Simulation summary

## BaCuAg in I-4m2
r2SCAN results
resistivity times mean free path along worst axis: 29.4 ×10⁻¹⁶ Ω m²

## NbVW in Cmme
r2SCAN results
resistivity times mean free path along worst axis: 10.5 ×10⁻¹⁶ Ω m²

## Zr₄InBiN₂ in P-6m2, #187
r2SCAN results
resistivity times mean free path along worst axis: 52.7 ×10⁻¹⁶ Ω m²

## FeCoB in Pnma, #62
r2SCAN results
resistivity times mean free path along worst axis: 15.5 ×10⁻¹⁶ Ω m²
spin polarisation of current: 48 %